Q: What does DFT (PBE) give for AlGaIn2Sb4 [No. 156]?
A: The density ρ is 5.083 g/cm^3, the average nearest-neighbour interatomic distance is 2.756 angstrom, the unit-cell parameter a is 4.529 angstrom, the lattice constant c is 14.96 angstrom and the mean Sb-site bond distance (CN = 4) is 2.785 angstrom.

Q: What does DFT (PBE) give for Al2InO6Sc [No. 146]?
A: The mean atomic volume is 10.3 Å³/atom.

Task: estimate the EAM (force field) result for NiAl [R-3m] (+1.6% biaxial strain in the (0001) plane, other dimensions held) (remark: without LO-TO splitting).
Answer: maximum zone-center phonon frequency (no LO-TO splitting) 360 cm^-1

Task: estimate the HSE06@PBE result for S2SeZn3 [No. 156] ((0001) plane strained biaxially by +4.5%, remaining dimensions unchanged).
Answer: computed direct gap E_g,dir 2.209 eV